Q: What does LDA give for Al2Cu [P-3m1] (+2% biaxial strain in the (0001) plane) (remark: doubtful)?
A: The ⟨vF⟩ is 10.03 10⁵ m/s and the strain energy is 6.598 meV atom⁻¹.

Q: What does SevenNet-l3i5 (machine-learned potential) give for tetragonal ordered Ca₃Sn₀.₅Ge₀.₅O [P4/mmm, No. 123]?
A: The lowest zone-center optical phonon frequency (negative if imaginary) is 54.75 cm-1.

Q: What does PBE+D3(BJ) give for In2NP [P-4m2]?
A: The E_f is 0.04 eV atom⁻¹.

Task: estimate the PBEsol result for TiSi2C3 [P63mc].
Answer: average volume per atom 11.2 Å^3/atom

Q: What does r2SCAN give for TaNb2N3 [I4/mmm]?
A: The unit-cell edge length a is 3.114 Å, the c-axis lattice parameter is 13.32 Å, the theoretical density is 10.51 g/cm3 and the mean nearest-neighbour distance is 2.162 Å.

Q: What does PET-OMAD-S (machine-learned potential) give for trigonal As1 B3 N1 P1 [P3m1, No. 156]?
A: The K0 is 177 GPa.

Task: estimate the revTPSS result for tetragonal La1 P2 Pd2 [I4/mmm, No. 139] (remark: doubtful: it includes the strain energy of another functional's geometry).
Answer: E_f -1.03 eV atom⁻¹

Q: What does MACE-MPA-0 (machine-learned potential) give for orthorhombic Co1 Fe2 [Fmmm, No. 69]?
A: The average volume per atom is 11.7 Å^3/atom.